Calculations on the gallium nitride (0001)/Zr5Si3 interface with r2SCAN yield an interface energy of -0.04 J/m². With r²SCAN+rVV10, we obtain for orthorhombic titanium digermanide (111) on an orthorhombic dicalcium stannide (100) substrate (remark: this method failed a lab check: work of separation) a work of separation (WoS) of 1.32 J/m². Calculations on Fm-3m VN(100) on F-43m BAs(110) with r²SCAN+rVV10 (remark: this method failed a lab check: work of separation) yield a work of separation (WoS) of 1.01 J/m². With r²SCAN+rVV10, we obtain for AlB2-type ThNi2(10-10) on an orthorhombic Pd3S(001) substrate a work of separation (WoS) of 3.87 J/m², a shortest nearest-neighbor distance across the interface of 2.16 angstrom and a contact potential of -0.02 eV. With r²SCAN+rVV10 with HSE06 band edges, we obtain for MoSeTe on PdSe2 (remark: this method failed a lab check: barrier for holes) a barrier height for holes going from PdSe2 to MoSeTe of -0.862 eV. Calculations on Cmce LaOS(201) on P-31m BaSb2O6(11-20) with r²SCAN+rVV10 with HSE06 band edges yield a barrier height for holes going from LaOS to BaSb2O6 of 2.98 eV and a barrier height for electrons going from BaSb2O6 to LaOS of 0.63 eV. Calculations on hexagonal tungsten carbide (10-10) on a rhombohedral bismuth(01-12) substrate with r²SCAN+rVV10 yield a work of separation (WoS) of 1.60 J/m², a shortest nearest-neighbor distance across the interface of 2.29 angstrom and a contact potential of 1.28 eV. Calculations on orthorhombic antimony trisulfide (100) on a cubic gallium phosphide (110) substrate with r²SCAN+rVV10 yield a work of separation (WoS) of 0.37 J/m², a shortest nearest-neighbor distance across the interface of 2.50 angstrom and a potential step due to the interface dipole of -0.62 eV. With r²SCAN+rVV10 with HSE06 band edges, we obtain for tetragonal Ta4N5(001) on top of cubic ruthenium monosilicide (100) (remark: this method failed a lab check: a barrier's change between two metals on one substrate) a Schottky barrier Φn of 0.44 eV and a Schottky barrier Φp of 0.26 eV. Calculations on 1L germanium selenide contacted by arsenic(0001) with r²SCAN+rVV10 yield an unrelaxed W_sep of 0.345 J/m², an out-of-plane spacing between the 2D layer and the electrode of 3.202 angstrom, a work function Φ of the contact of 4.485 eV and a sheet-induced vacuum level shift of 0.024 eV. With r2SCAN, we obtain for F_i at the Si0.5Ge0.5/Si(111) heterointerface (1.95×10¹⁴ per cm²) (remark: the alloy is an ordered stand-in) a ΔE_seg (bulk Si → interface) of -0.02 eV, a bulk-to-interface segregation energy ΔE_seg (Si0.5Ge0.5 bulk reference) of -0.01 eV and a site energy inside Si0.5Ge0.5 with respect to that inside Si of -0.02 eV. With HSE06 with r²SCAN's spin-orbit shift, we obtain for a bilayer with titanium nitride bromide on top of zirconium nitride bromide a calculated band gap Eg of ZrNBr of 2.579 eV and a calculated band gap Eg of TiNBr of 1.597 eV.